| crystal | system | method | remark | mean bond distance between the hydrogen atom and its first neighbours [Å] | shortest H nearest-neighbor distance [Å] | longest H nearest-neighbor bond length [Å] | H displacement from the substitutional site [Å] | average distance from the original host atom to its nearest neighbors before substitution [Å] |
|---|---|---|---|---|---|---|---|---|
| α-phase Ga₂O₃ (space group R-3c) with 4.17% of the O atoms replaced by H (2.6×10²¹ cm⁻³) | periodic array of neutral dopants, at the undoped r2SCAN lattice, site symmetry 2 | r2SCAN | not checked against measurements | 2.106 | 1.803 | 2.409 | 0.28 | 1.999 |